Simulation summary

cubic Co₂GeO₄ in Fd-3m, #227
functional: r2SCAN+U
bulk modulus B: 196 GPa
observed: bulk modulus = 192 GPa

tetragonal K₂BaTa₂O₇ in I4/mmm, #139
functional: DFT (r2SCAN)
bulk modulus B: 110 GPa

hexagonal Dy₃CuSnSe₇ in P6₃, #173
functional: r2SCAN+rVV10
bulk modulus B: 59 GPa

trigonal BaPb₂Br₆ in P-31m, #162
functional: r2SCAN+rVV10
bulk modulus B: 22 GPa